When CaZrBi [P4/nmm] is calculated with r2SCAN+rVV10, the mean Ca Bader volume is 15.2 Å³, the mean Zr Bader volume is 22.6 Å³ and the mean Bi Bader volume is 44.7 Å³. We ran HSE06 hybrid DFT on RbC₄N₅ [P2₁/c] and found that its computed smallest direct band-gap energy Eg,dir is 4.99 eV and its computed energy gap including spin-orbit interaction is 4.99 eV. We ran r2SCAN meta-GGA on CaAg(SeO₃)₂ [C2/c] and found that its largest on-site spin moment (sphere-integrated) is 0.44 μ_B. When C₁₈H₁₅Cl₆NO₅ [P1] is calculated with r2SCAN+rVV10 shifted to the HSE06 gap, the refractive index at 589 nm in a direction 13° from the b axis is 1.58, the n(589 nm) at 49° from the a axis is 1.87 and the refractive index (589 nm, 28° from c) is 1.96. When Fe₂TiGa [Fm3̄m] is calculated with r2SCAN meta-GGA, the Fe 3d PDOS at EF (states/eV/Fe atom) is 2.24, the Ti 3d PDOS at EF (states/eV/Ti atom) is 0.44, the Ga 4s PDOS at EF (states/eV/Ga atom) is 0.042 and the Ga 4p PDOS at EF (states/eV/Ga atom) is 0.31. When CsYP4O12 [P21/c] is calculated with r2SCAN meta-GGA, the oxygen 2p occupation number per atom is 5.0 and the band center ε_2p − E_VBM of occupied O states is -2.66 eV. We ran r2SCAN meta-GGA on NaLiO₂ [P6₃/mmc] and found that its 11 component of the elastic stiffness tensor in Voigt notation is 137 GPa, its 12 component of the elastic stiffness tensor in Voigt notation is 40.3 GPa, its 13 component of the elastic stiffness tensor in Voigt notation is 29.3 GPa, its 33 component of the elastic stiffness tensor in Voigt notation is 150 GPa and its 44 component of the elastic stiffness tensor in Voigt notation is 36.3 GPa. When MnFe [C2/m] is calculated with r2SCAN meta-GGA, the heat of formation is 0.2 eV per atom. When C12H10Cl2N2S2 [Cc] is calculated with r2SCAN+rVV10, the bulk modulus B0 is 14 GPa. We ran r2SCAN meta-GGA on Zr₂FeSi₂ [Immm] and found that its density of states at the Fermi level is 0.52 per eV per atom. We ran r2SCAN meta-GGA on NbAg₂Au₈ [C2/m] and found that its interband imaginary permittivity ε″ at 3 eV is 12 and its interband imaginary permittivity ε″ at 5 eV is 5.7. We ran r2SCAN+rVV10 on CsK₂Sb₂Br₉ [P3̄m1] and found that its modulus of the potassium nuclear quadrupole coupling e²Qq/h is 0.061 MHz, its highest NQR transition frequency for K is 0.030 MHz, its electric field gradient Vzz at Sb is -3.90 ×10²¹ V/m², its EFG asymmetry parameter η at the Sb site is 0.00, its modulus of the antimony nuclear quadrupole coupling e²Qq/h is 51.2 MHz and its highest NQR transition frequency for Sb is 15.3 MHz. We ran r2SCAN+rVV10 shifted to the HSE06 gap on C12H16Br2MnN8 [C2/c] and found that its zero-frequency electronic refractive index is 1.70, its ε∞ is 2.88, its refractive index at 589 nm is 1.72, its birefringence Δn at long wavelengths is 0.086, its birefringence at 589 nm is 0.091 and its Abbe no. is 43. When C₂H₄N₂O₂ [P2₁/c] is calculated with r2SCAN+rVV10, the me* (2° from [100]) is 1.3 m0, the me*[010] is 3.0 m0 and the effective electron mass at 2° to the ab-plane normal is 4.9 m0. When LaAu₂Al [Pnma] is calculated with r2SCAN meta-GGA, the electric field gradient Vzz at La is -6.79 ×10²¹ V/m², the EFG asymmetry parameter η at the La site is 0.19, the modulus of the lanthanum nuclear quadrupole coupling e²Qq/h is 33.8 MHz, the highest NQR transition frequency for La is 7.22 MHz, the electric field gradient Vzz at Al is 0.72 ×10²¹ V/m² and the EFG asymmetry parameter η at the Al site is 0.58. When Ca₂Pt₂Zn₃Ga [Cm] is calculated with r2SCAN meta-GGA, the Ca 3d PDOS at EF (states/eV/Ca atom) is 0.42, the Pt 5d PDOS at EF (states/eV/Pt atom) is 0.20, the Zn 3d PDOS at EF (states/eV/Zn atom) is 0.009, the Ga 4s PDOS at EF (states/eV/Ga atom) is 0.053 and the Ga 4p PDOS at EF (states/eV/Ga atom) is 0.76.